{"compound": "α-cristobalite SiO2(101) with 4.9 single silanols per nm²", "system": "C atom (in C6H17HfN2O2; bonded to 3 H and N; one of 2 alike) of the adsorbed product of the step O-Hf(NEtMe)3* + H2O2 → O-Hf(NEtMe)2(OOH)* + HNEtMe (earlier: Hf(NEtMe)4 binds at O-H and loses NEtMe as HNEtMe), coverage 0.61 per nm²", "method": "PBEsol ΔSCF on r2SCAN+rVV10 geometries", "remark": "its lab check passed, but had no case like this; the product may have lower forms", "BE(C 1s) relative to E_vac of the surface prior to adsorption (single-line experimental calibration) [eV]": 290.60}